Computed values

We ran DFT (r2SCAN) on Co₂Mn₈C in Pmmm and found that its electric field gradient Vzz at Co is -1.49 ×10²¹ V/m², its η of the EFG at Co is 0.25, its size of the Co NMR quadrupolar coupling CQ is 15.1 MHz, its highest ν_NQR(Co) is 3.22 MHz, its electric field gradient Vzz at C is 2.23 ×10²¹ V/m² and its η of the EFG at C is 0.43.

We ran DFT (r2SCAN) on Mg2PdGa2 in C2/m and found that its electric field gradient Vzz at Pd is -3.65 ×10²¹ V/m², its η of the EFG at Pd is 0.87, its size of the Pd NMR quadrupolar coupling CQ is 58.2 MHz and its highest ν_NQR(Pd) is 15.7 MHz.

We ran DFT (r2SCAN) on ReCsF₆ in R3̄ and found that its electric field gradient Vzz at Cs is -4.61 ×10²¹ V/m², its η of the EFG at Cs is 0.93, its size of the Cs NMR quadrupolar coupling CQ is 0.382 MHz, its highest ν_NQR(Cs) is 0.074 MHz, its electric field gradient Vzz at Re is -32.2 ×10²¹ V/m² and its η of the EFG at Re is 0.08.

When CdCa₂BaS₄ in Cmcm is calculated with r2SCAN+rVV10, the electric field gradient Vzz at Ba is -3.51 ×10²¹ V/m², the η of the EFG at Ba is 0.03, the size of the Ba NMR quadrupolar coupling CQ is 20.0 MHz, the highest ν_NQR(Ba) is 10.0 MHz, the electric field gradient Vzz at Ca is 1.64 ×10²¹ V/m² and the η of the EFG at Ca is 0.15.

We ran DFT (r2SCAN) on ZnTl₂CsF₅ in I4/mcm and found that its electric field gradient Vzz at Zn is -1.76 ×10²¹ V/m², its η of the EFG at Zn is 0.00, its size of the Zn NMR quadrupolar coupling CQ is 5.20 MHz and its highest ν_NQR(Zn) is 1.56 MHz.

When Ag3CrCl8 in C222 is calculated with r2SCAN+U+rVV10, the electric field gradient Vzz at Cr is 0.47 ×10²¹ V/m², the η of the EFG at Cr is 0.19, the size of the Cr NMR quadrupolar coupling CQ is 1.70 MHz and the highest ν_NQR(Cr) is 0.855 MHz.

We ran DFT (r2SCAN) on LaNi4Sb2 in P42/mnm and found that its electric field gradient Vzz at La is 4.19 ×10²¹ V/m², its η of the EFG at La is 0.75, its size of the La NMR quadrupolar coupling CQ is 20.9 MHz, its highest ν_NQR(La) is 4.20 MHz, its electric field gradient Vzz at Ni is -2.13 ×10²¹ V/m² and its η of the EFG at Ni is 0.42.

When AgNaKP in P2₁/m is calculated with r2SCAN+rVV10, the electric field gradient Vzz at K is -1.21 ×10²¹ V/m², the η of the EFG at K is 0.66, the size of the K NMR quadrupolar coupling CQ is 1.77 MHz, the highest ν_NQR(K) is 0.945 MHz, the electric field gradient Vzz at Na is -0.59 ×10²¹ V/m² and the η of the EFG at Na is 0.99.